Calculated properties

1. an extra Sb atom in amorphous TaB2, relaxed from the largest voids, mean over sites: r2SCAN (remark: a learned potential made the glass) electrons lost by Sb at its resting site (Bader analysis) -0.06 e, Bader volume of Sb at rest 19.5 Å^3, Sb magnetic moment at the energy minimum 0 Bohr magnetons, separation of the antimony atom from its closest neighbor in the relaxed state 2.35 Å
2. Ni2Si (Pnma), Sb diffusing by the vacancy mechanism, initial Sb substitution on the Ni sublattice with an Ni vacancy, most stable pair places Sb on a Si site, setting b < a < c: r2SCAN Bader charge of Sb in the lowest-energy configuration 0.36 e, local magnetic moment on Sb in the most stable configuration 0 Bohr magnetons, defect relaxation volume in the ground state 9.4 Å^3, nearest antimony-nickel separation in the lowest-energy state 2.37 Å, nearest antimony-silicon separation in the lowest-energy state 2.74 Å
3. hydroxylated monoclinic HfO2(-111), with 2.3 terminal OH and 2.3 bridging OH per nm², Sb atom (in C4H12N2Sb; bonded to 2 N, and to O of the surface) of the adsorbed product of the step O-H* + Sb(NMe2)3 → O-Sb(NMe2)2* + HNMe2, coverage 0.76 per nm²: r2SCAN on r2SCAN+rVV10 geometries (remark: the product may have lower forms) ground-state Bader charge of Sb 1.66 e
4. GaP, Sb substituting for Ga (SbGa), charge +2, atom: Sb with 4 P at 2.49 Å, part of the defect: r2SCAN ground-state Bader charge of Sb 0.83 e
5. substitutional Sb on the Ta site in amorphous Ru37Ta37N26, site average: r2SCAN (remark: a learned potential made the glass) Sb Bader charge 0.08 e, volume assigned to antimony by Bader partitioning of the charge density 21.4 Å^3, magnetic moment of Sb 0 Bohr magnetons, nearest-neighbor distance of Sb 2.51 Å
6. an extra Sb atom in amorphous Si3N4, charge 0, mean over cells: r2SCAN (remark: a learned potential made the glass; charge or spin leaves the guest in some cells; the guest binds to a flaw of the glass in some cells) QTAIM charge of Sb at the start of migration 0.71 e
7. TiSi (Pnma), one excess Sb atom, occupying a Si site after displacing its Si atom: r2SCAN net Bader charge of antimony -1.13 e, local magnetic moment on Sb 0 Bohr magnetons, V_rel 28.2 Å^3, closest Sb-Si contact 2.60 Å, closest Sb-Ti contact 2.63 Å
8. Au (Fm-3m), Sb migration by the vacancy mechanism, on Au's site, paired with a vacancy of Au: r2SCAN Bader charge of Sb in the lowest-energy configuration 0.66 e, local magnetic moment on Sb in the most stable configuration 0 Bohr magnetons, defect relaxation volume in the ground state -0.4 Å^3, nearest antimony-gold separation in the lowest-energy state 2.86 Å
9. Ta2N (P-31m), migration of the Sb interstitial: r2SCAN QB(Sb, TS) from Bader charge analysis -0.69 e, magnetic moment of Sb at the transition state 0 Bohr magnetons, saddle-point relaxation volume 24.3 Å^3, shortest Sb–Ta separation in the transition-state geometry 2.40 Å, shortest Sb–N separation in the transition-state geometry 2.81 Å
10. α-cristobalite SiO2(101) with 4.9 Q³ silanols/nm², Sb atom (in Br2Sb; bonded to 2 Br, and to O of the surface) of the adsorbed product of the step O-H* + SbBr3 → O-SbBr2* + HBr, at a coverage of 0.61/nm²: r2SCAN on r2SCAN+rVV10 geometries (remark: the product may have lower forms) ground-state Bader charge of Sb 1.69 e